Simulation summary

Li2MgPd3O8 in R-3m | r²SCAN shifted to the HSE06 gap | ordinary refractive index at 589 nm 2.62 | refractive index n in the crystallographic c direction at λ = 589 nm 2.42
Ba11InSb9 in #45 | r²SCAN+rVV10 shifted to the HSE06 gap | RI at 589 nm (along a) 3.78 | refractive index for 589 nm light polarised parallel to the b-axis 4.19 | refractive index n in the crystallographic c direction at λ = 589 nm 3.76